## alpha-GeTe (11-20) [R3m], 8.3 Å thick film
HSE06@PBE results
CBM depth below vacuum: 3.8 eV
expt.: GeTe (R3m): electron affinity 4.2 eV (2e+20 carriers per cm³, from Al-Al2O3-GeTe junction, tunnelling)

## TiLuB4 [Immm]
rev-vdW-DF2 results
remark: doubtful: it includes the strain energy of another functional's geometry
formation energy from the elements: -0.9 eV/atom

## tetragonal rutile VO2 (001), 7.0 Å thick film
DFT-PBEsol results
work function φ: 4.8 eV
expt.: VO2 (P21/c): work function 4.81 eV

## Al6WTi [P4/mmm]
DFT-PBE results
a-axis length: 3.820 Å
lattice constant c: 8.461 Å

## Zn2Na2S3 [P2_1/c], lithium-on-sodium substitution, 1 of 8 replaced
DFT-PBEsol results
a-axis length: 6.871 Å
lattice parameter b: 7.007 Å
lattice constant c: 6.842 Å
mean dopant–neighbour distance over the 3 closest atoms: 2.499 Å
per-atom volume change ΔV/V0: -1.974 %

## Ge2TeSe [Pmc21], sheet, 2 layers
DFT (LDA) results
remark: doubtful: the cells may differ in a second way, such as a distortion that only some of them made, so their differences needn't come from the stated change
CBM effective mass: 0.16 m_e

## Hf3ZrO8 [Amm2], neutral O vacancy (site 5 of 6), 24-atom cell, from the pure elements
DFT (r2SCAN) results
remark: doubtful: it includes the strain energy of another functional's geometry
defect formation enthalpy ΔHf: 6.6 eV

## zinc-blende AlAs [F-43m], Hg substituting for Al, 1 in 27
hybrid DFT (HSE06) results
remark: doubtful
total magnetic moment per cell: 1 μB

## zinc-blende HfC (110), 10.7 Å thick film
revTPSS results
remark: doubtful: it includes the strain energy of another functional's geometry
surface energy γ: 2.1 J/m2
expt.: HfC (phase not stated): mean surface energy 1.825 J/m² (1773 K, multiphase equilibrium)

## HfTe2 [Fd-3m], Ti substituting for Hf, 1 in 16
PET-OMat-S (machine-learned potential) results
substitution energy: 0.5 eV

## CoTiZrSi2 (100) [I-4m2], 5.6 Å thick film
DFT (r2SCAN) results
net magnetic moment μ: 0.4 μB per atom

## Mo2WNbS8 [P-6m2]
GFN1-xTB (tight binding) results
second-order elastic constant C33: 90.60 GPa
second-order elastic constant C44: 3.76 GPa
largest normal-mode wavenumber at the simulation cell's Brillouin-zone center: 441.7 cm^-1

## La4N3H3 [P2/m]
PET-OMAD-S (machine-learned potential) results
formation energy from the elements: -0.9 eV/atom

## ordered Ga1.5Al0.5O3 [Cm], neutral native oxygen interstitial, 30-atom simulation cell, with respect to the elemental phases
revPBE+D3(BJ) results
remark: doubtful: it includes the strain energy of another functional's geometry
defect formation enthalpy ΔHf: 2.4 eV

## ordered MoS0.5SeTe0.5 [P3m1], neutral selenium-site vacancy (site 1 of 2), 24-atom simulation cell
PBE+D3(BJ) results
remark: doubtful
total magnetic moment per cell: 0.115 μB
largest local spin magnetic moment μ_spin: 0.035 μB

## ordered W0.5Mo0.5Te2 [Pm], nanosheet, 1-layer slab
DFT-PBE results
remark: doubtful: it includes the strain energy of another functional's geometry
formation energy from the elements: -0.2 eV/atom